TaN [P-6m2], Fe impurity, chemical-potential range limited by precipitation of the pure elements or by vacancies forming spontaneously, without other compounds as competing phases by optB86b-vdW on r2SCAN geometries (remark: the same calculation in r2SCAN missed its lab check; may not be converged with the cell's size; this route is in doubt) → Q (V_N mechanism, equilibrium, Ta-rich, from the most stable site) 7.40 eV, equilibrium activation energy for diffusion by the N vacancy mechanism, relative to its most stable site (N-rich limit) 15.41 eV